Calculated properties

H/Ge5/CH3 under 2.5% compressive strain with an electron density of 1.2×10¹³ cm⁻²
functional: Quantum ESPRESSO (PBE, charged gate)
Stark shift of the band gap: -36 meV
gate voltage: 1.98 V
capacitance-equivalent oxide thickness: 1.69 nm

CH3|Ge2Si2|H at +2.7% strain with 8×10¹² holes per cm²
functional: DFT (r2SCAN)
Stark shift of the band gap: 40 meV
capacitance-equivalent oxide thickness: 1.72 nm